{"formula": "TiVMo2O8", "sg": "P-1", "xc": "DFT-PBEsol", "density of states within about 0.4 eV of the Fermi energy [states/eV per atom]": 0.605, "spin polarization near the Fermi level [%]": 6.52, "highest spin moment of any atom [μ_B]": 0.503}
{"formula": "Si3CGe2", "sg": "P3m1", "case": "(11-20) face, 5.5-Å-thick slab", "xc": "DFT-PBEsol", "calculated band gap [eV]": 0.00}